First-principles data

1. MnGa$_{2}$S$_{3}$Te (P1), neutral antisite Ga on the Te sublattice, calculated in a cell of 35 atoms: LDA net spin moment of the cell 24 μB, largest spin moment on one atom 4.307 μB
2. BeZnTe$_{2}$ (I$\bar{4}$2d), B replacing Zn, 1 of 8 replaced: r2SCAN (remark: doubtful) net spin moment of the cell 0.111 μB, largest spin moment on one atom 0.039 μB
3. delafossite LaCuO2 (R-3m), Mo substituting for Cu, 1 in 8: PBEsol net spin moment of the cell 5 μB
4. KPO2F2 (Pnma), Ge substituting for P, 1 in 4: r2SCAN net spin moment of the cell 1 μB, largest spin moment on one atom 0.442 μB
5. Y$_{2}$ZnO$_{4}$ (C2/m), Hf replacing Y (site 2 of 2), 1 of 8 replaced: WC net spin moment of the cell 0.936 μB, largest spin moment on one atom 0.204 μB
6. TaOCl2Br (C2/m), neutral Ta vacancy, 30-atom cell: r²SCAN+rVV10 net spin moment of the cell 1 μB, largest spin moment on one atom 0.188 μB
7. Fr$_{2}$PdBr$_{6}$ (Fm$\bar{3}$m), neutral vacant Fr site, calculated in a cell of 36 atoms: SCAN+rVV10 (remark: doubtful) net spin moment of the cell 0.997 μB
8. In7NP6 (Imm2), neutral In vacancy (site 4 of 4), 28-atom cell: r2SCAN (remark: doubtful: the moment doesn't fit the electron count, so bands are partly filled on this k-mesh) net spin moment of the cell 1.11 μB, largest spin moment on one atom 0.528 μB
9. Ti$_{3}$TaCo$_{8}$ (P$\bar{4}$m2), Mo replacing Ti (next to 12 Co, 2 Ta and 2 Ti), 1 of 6 replaced: PBEsol (remark: doubtful) net spin moment of the cell 5.072 μB
10. Rb$_{3}$ZnH$_{5}$ (I4/mcm), Cu replacing Zn, 1 of 4 replaced: SOGGA net spin moment of the cell 1.002 μB, largest spin moment on one atom 0.350 μB
11. rock salt lead(II) sulfide, Sb replacing S, 6.25% Sb-doped: r²SCAN+rVV10 (remark: doubtful) net spin moment of the cell 0.111 μB, largest spin moment on one atom 0.036 μB
12. Sr$_{3}$HfV$_{2}$O$_{9}$ (P$\bar{3}$m1), Bi replacing vanadium, 1 of 4 replaced: HSE06 net spin moment of the cell 2 μB, largest spin moment on one atom 1.050 μB
13. MgIn$_{2}$SnO$_{6}$ (R3), neutral antisite Mg on the In sublattice (site 2 of 2), calculated in a cell of 40 atoms: r2SCAN net spin moment of the cell 1 μB, largest spin moment on one atom 0.079 μB
14. Mg$_{3}$MoO$_{6}$ (R$\bar{3}$), neutral Mg interstitial, calculated in a cell of 40 atoms: r²SCAN+rVV10 net spin moment of the cell 2 μB
15. TaVPt6 (P4/mmm), Nb substituting for V, 1 in 4: r2SCAN net spin moment of the cell 8.031 μB, largest spin moment on one atom 2.319 μB
16. α-PbO2-type tin dioxide (Pbcn), Re replacing Sn, 1 of 8 replaced: r2SCAN net spin moment of the cell 3 μB